First-principles data

Task: estimate the MACE-MPA-0 (machine-learned potential) result for Cu2LuMg (space group No. 38).
Answer: GH 26.36 GPa, modulus of elasticity (Hill average) 69.29 GPa, energy difference ΔE with respect to the Fm-3m phase 41.51 meV per atom, VRH Poisson's ratio 0.315, longitudinal sound velocity vl (polycrystalline) 3.659 km/s and polycrystalline transverse sound velocity 1.903 km/s